Computed values

compound, symmetry, functional, heat of formation [eV/atom]
K2PrIO6, Fm-3m, r2SCAN meta-GGA, -1.82
tetragonal MgCs2Br4, "I4/mmm, no. 139", r2SCAN+rVV10, -1.94
rhombohedral HgAu4P10, "R3m, no. 160", r2SCAN meta-GGA, -0.05
Sr2Mg3, Cmce, r2SCAN meta-GGA, -0.04
orthorhombic CuCsS, "Cmcm, no. 63", r2SCAN+rVV10, -0.89
orthorhombic Ca4PS2, "Cmcm, no. 63", r2SCAN+rVV10, -1.82
MnIn5Br8, R3m, r2SCAN+U+rVV10, -0.76
monoclinic Ta2CrSe4, "C2/m, no. 12", r2SCAN meta-GGA, -0.85
ScPtGaSi, Cmc21, r2SCAN meta-GGA, -0.92
trigonal NpScLaO6, "P-31c, no. 163", r2SCAN meta-GGA, -3.50
tetragonal Ir12Cr3V, "P4/mmm, no. 123", r2SCAN meta-GGA, -0.32
CrCl2F4, C2/m, r2SCAN+rVV10, -1.96